Simulation summary

Calculations on tetragonal LaNiAuSn2 (space group P4/nmm, #129) with r²SCAN yield a calculated fundamental gap including spin–orbit effects of 0.00 eV. With r2SCAN+U, we obtain for orthorhombic La3MoO7 (space group Pmn21, #31) a magnetic moment per atom of 0.09 μB per atom. Calculations on tetragonal K3Nb(O2)4 (space group I-42m, #121) with r²SCAN yield a n(K 3p) per atom summed over filled states of 6.0, a normalized first moment of the occupied K 3p projected density of states about the VBM of -12.15 eV, a n(Nb 4d) per atom summed over filled states of 2.4, a normalized first moment of the occupied Nb 4d projected density of states about the VBM of -3.77 eV, a n(O 2p) per atom summed over filled states of 4.4 and a normalized first moment of the occupied O 2p projected density of states about the VBM of -3.33 eV. With HSE06, we obtain for C3H10Cu2N14 (space group P-1) a calculated smallest direct gap of 2.57 eV. With HSE06, we obtain for 6H-CdI2 (space group P-3m1, #164) a calculated energy gap of 3.14 eV. When CdI2 (hexagonal) is measured, the band gap is 3.47 eV. With r²SCAN, we obtain for Ta4Nb2W3 (space group P-3m1) an average QTAIM charge of Ta of 0.41 e, an average QTAIM charge of Nb of 0.35 e and an average QTAIM charge of W of -0.78 e. With r²SCAN, we obtain for triclinic Zn2GaV3O11 (space group P-1, #2) an energy above the hull (EAH) of 2 meV/atom, an E_coh of 5.28 eV atom⁻¹ and a crystallographic density D_x of 4.31 g/cm^3. With r2SCAN+rVV10, we obtain for orthorhombic Ba2AlBiSb (space group Pmmn, #59) an atomic volume of 37.9 A^3/atom.